Q: What does rev-vdW-DF2 give for the reaction Hf(NH3)CpCl2* → Hf(NH3)CpCl* + Cl* on Hf/N-terminated HfN(100) (remark: the program warned about an electronic state)?
A: The Hf–Cl distance in the transition state, breaking bond is 3.22 Å, the magnitude of the imaginary frequency at the transition state in the rigid-slab approximation is 87 cm^-1, the net Bader charge of the adsorbate at the transition state is -0.90 e and the zero-point vibrational energy correction to the forward reaction barrier is -0.08 eV.